{"compound": "clean W(110)", "system": "surface W atom (bonded to 10 W, and to N of the adsorbate; 0.1 Å above the adsorbate-free surface's top heavy atom) beside intact adsorbed NMe3, coverage 0.88 × 10¹⁴ cm⁻²", "method": "r2SCAN on r2SCAN+rVV10 geometries", "Bader charge on W in the ground state [e]": 0.21, "net Bader charge of the core-ionized tungsten atom, core-hole charge included [e]": -0.36}